First-principles data

| formula | space group | system | theory | remark | result |
|---|---|---|---|---|---|
| bilayer of GaSe-type Ga2SeTe (Se-Ga-Ga-Te from the bottom) on SnSe2 in AbC BccB stacking | - | bottom-up stacking notation, uppercase anions, strained into a commensurate 1×1 cell | HSE06 on r2SCAN+rVV10 geometries | not checked against measurements | calculated band-gap energy 0.58 eV |
| Cu | #225 | chlorine atoms randomly occupying copper lattice sites, concentration of 12.0 per 100 host sites | r2SCAN on PBEsol geometries | the lattice partly rebuilt itself on relaxing; a cell changed shape, which a film might not allow | approximate percentage of the projected density of states at EF on Cu atoms 94 %; approximate percentage of the projected density of states at EF on Cl atoms 6 % |
| rutile (TiO₂) | - | substitutional Ag impurity at the Ti site (Ag_Ti), charge 0, spin 1/2, about D2h symmetry, nucleus: Ag with 6 O at 2.00 to 2.09 Å, part of the defect and with the most spin | DD-PBE0 on HSE06 geometries | transition-metal guests' couplings missed their lab check; this charge is never the stable one; the orbital term is left out, and may be large | b(¹⁰⁷Ag) (A∥ = a + 2b) -25.9 MHz |
| single-layer WSe₂ | - | one impact of a neutral 15 eV Ar atom, normal incidence, impact line 0.51 Å from a top Se atom and 1.48 Å from a W atom 1.7 Å below the top, slab at 0 K | r2SCAN molecular dynamics | one trajectory, not a mean | kinetic energy of the remaining atoms at the end of the simulation (185 fs) 5.34 eV; final potential energy gain after 185 fs 5.18 eV; energy lost to the surrounding solid (modeled as damping) by the end of the simulation at 185 fs 0.09 eV |
| uncoated hexagonal La₂O₃ (0001) | - | ordered monolayer of the phosphonic acid C8H19O3P (R-PO(OH)2 → RPO3H* + H*, R = octyl, H* on a surface anion) | rev-vdW-DF2 | this kind of calculation missed its lab check; at one density or more, protons moved, so the layer isn't quite the equation's product; at one density or more, includes a rearrangement of the surface | surface density that minimises the energy per adsorbed molecule (2.99, 3.74 and 4.99 compared) 2.99 molecules/nm² |
| zinc-blende GaSb | #216 | substitutional Sr impurity at the Ga site (Sr_Ga) | DD-RSH-CAM | this method missed its lab check | q_max (stable charge states) 1 e; lowest stable charge state q -1 e |
| BN | - | recoiling N atom, hexagonal BN structure, bonded to 3 B, 192-atom cell at 0 K, at r2SCAN+rVV10's lattice, kicked about 3° off [0001], 88° from pointing at a bonded neighbour, on a line that passes 0.2 Å from the B atom 3.2 Å ahead, one trajectory after a recoil of 32.6 eV | PBEsol on r2SCAN geometries | not checked against measurements | excess energy of the relaxed damaged cell over the undamaged cell 9.54 eV |
| Si(100)-(2×1) slab with one NH₂ at the same end of every dimer in a row and one H at the opposite end | - | O atom (bonded to 2 Si of the surface; O-surface Si 1.65 to 1.67 Å) of reacted RuO4 (split into ORu (on Si) and 3 × O (on Si)), areal coverage of 0.85 per square nanometer | r2SCAN+rVV10 | other products may be lower | height h above the top non-H atom of the adsorbate-free slab -1.9 Å |
| reaction Ni(EtCp)2(g) + 1/3 Si3H8(g) → NiSi(s) + 2 cyclo[C(CHCH3)CHCHCHCH](g) + 7/3 H2(g) | - | - | RPBE//rev-vdW-DF2 | this method missed its lab check, putting depositions too far uphill | electronic contribution to the reaction energy 0.06 eV; thermodynamic driving force as ΔG of reaction at 200 °C, each gas at 1 bar -2.12 eV; thermodynamic driving force as ΔG of reaction at 300 °C, each gas at 1 bar -2.50 eV; thermodynamic driving force as ΔG of reaction at 400 °C, each gas at 1 bar -2.88 eV |
| ordered AlSb₀.₅As₀.₅ | #115 | interstitial C atom (Cᵢ), chemically ordered alloy | DD-RSH-CAM | a lower state may be missing; this method missed its lab check | q_max (stable charge states) 1 e; lowest stable charge state q -1 e |
| the reaction Ru(EtCp)2* → Ru(cyclo[C(CHCH3)CHCHCHCH])(EtCp)* + H* on Al-terminated RuAl(100) precovered with 1.9 CH3CH(CH2)CH3 per nm² | - | 1.61 nm² cell | RPBE//rev-vdW-DF2 | any barrier to entering the layer is left out | ETS − E(gas-phase reactant) 1.86 eV |
| monoclinic HfO₂ | - | H–O complex (Hᵢ–Oᵢ), total magnetization (μB): 1 for q = 0, 0 for q = -1 | HSE06 + one-dimensional multiphonon theory | one charge is never the lowest (negative U); the host also self-traps holes; from an extrapolated curve; near or past the s-wave limit, so it only shows fast capture; such values missed their lab check badly, and real capture can be far faster | hole trapping cross-section at 300 K, direct multiphonon mechanism, trap charge -1 before capture 3.8e-14 cm²; hole trapping cross-section at 150 K, direct multiphonon mechanism, trap charge -1 before capture 7.8e-14 cm²; hole trapping cross-section at 450 K, direct multiphonon mechanism, trap charge -1 before capture 2.4e-14 cm²; hole capture coefficient Cp at 300 K by direct multiphonon capture, initial charge state -1 2.5e-07 cm³/s; activation energy of the hole capture cross section near 300 K for charge state -1 -0.03 eV |